formula  space group  case  theory  remark  result
CuRu7  Fm-3m  -  DFT-PBEsol  -  volume 13.2 Å3/atom
AuC2N3  Cmcm  (001) in-plane biaxial strain of +1.2%  GW (G₀W₀@PBE)  -  calculated minimum direct band gap 4.222 eV
IrLiSe2  P-3m1  fixed LiIrS2 cell  DFT (LDA)  -  calculated E_g 0.48 eV
TaLaBa2O6  C2/m  -  r2SCAN+D3(BJ)  -  volume 16.0 Å3/atom
K2CdGeS4  I-4  -  DFT (r2SCAN)  -  ε(0) 10.9
RuIr7  Fm-3m  -  GFN1-xTB (tight binding)  -  volume 15.0 Å3/atom
AlLaS2  Pmn2_1  -  mBEEF  -  average electron effective mass 1.43 mₑ
MgCs2H4  I4/mmm  uniaxially strained by +1.6% along [100], zero transverse strain  hybrid DFT (HSE06)  without LO-TO splitting  highest optical phonon frequency at Γ 1037 1/cm
LuTeCl  P4/nmm  -  SevenNet-l3i5 (machine-learned potential)  -  Voigt–Reuss–Hill shear modulus 21.75 GPa; Young's modulus (Voigt–Reuss–Hill average) 59.10 GPa; elastic stiffness c11 84.43 GPa; elastic stiffness c12 68.28 GPa; elastic stiffness c13 50.13 GPa; elastic stiffness c33 124.0 GPa
Pb5S2Te3  C2/m  -  PET-OMat-S (machine-learned potential)  without LO-TO splitting  highest optical phonon frequency at Γ 203 1/cm
D1a WNi4  -  -  PET-OMat-S (machine-learned potential)  without LO-TO splitting  highest optical phonon frequency at Γ 255 1/cm
Fr2MnI2Cl4  I4/mmm  +0.5% biaxial strain in the (001) plane  HSEsol  -  net spin moment 0.33 μB/atom